PBE0-D3(BJ) on r2SCAN+rVV10 geometries predicts that one triplet O2 molecule in amorphous TiSi2O6 (at one cell's bottleneck, in a ring of 1 Ti, 7 Si and 8 O atoms, centred 1.69 Å from the nearest atom of the undisturbed glass, closest contact O to O 2.51 Å) (remark: not checked against measurements; a learned potential made the glass; the search can miss sites where the gas takes an electron or reacts) has a barrier to permeation (highest point of the easiest path through the glass, relative to the free gas) of 0.83 eV and a barrier to diffusion (highest point of the easiest path through the glass, relative to the lowest site) of 0.96 eV.
r2SCAN on r2SCAN+rVV10 geometries predicts that one Cl2 molecule in normal-density amorphous SiO2 generated by bond switching (at one cell's bottleneck, in a ring of 8 Si and 8 O atoms, centred 2.41 Å from the nearest atom of the undisturbed glass, closest contact Cl to O 2.65 Å) (remark: not checked against measurements; the glass is a bond-switching model) has a barrier to permeation (highest point of the easiest path through the glass, relative to the free gas) of 2.06 eV and a barrier to diffusion (highest point of the easiest path through the glass, relative to the lowest site) of 1.88 eV.
PBE0-D3(BJ) on r2SCAN+rVV10 geometries gives one Kr atom in MgSiO3 glass (remark: not checked against measurements; a learned potential made the glass; in some cells a lower path may be missing, or counted from a lower form of the glass, or one of the path's saddles is unconfirmed, so the barrier may be too low) a barrier to permeation (highest point of the easiest path through the glass, relative to the free gas, median over 5 cells) of 4.11 eV and a barrier to diffusion (highest point of the easiest path through the glass, relative to the lowest site, median over 5 cells) of 3.72 eV.
PBE0-D3(BJ) on r2SCAN+rVV10 geometries predicts that one He atom in WO3 glass (in the limiting constriction of one cell, whose centre lies 3.44 Å from the nearest atom of the undistorted network, shortest contact 3.43 Å for He···O) (remark: not checked against measurements; a learned potential made the glass; its cells are open ones, with large voids; the top is approximate, as no saddle converged) has a barrier to permeation (highest point of the easiest path through the glass, relative to the free gas) of -0.02 eV and a barrier to diffusion (highest point of the easiest path through the glass, relative to the lowest site) of 0.02 eV.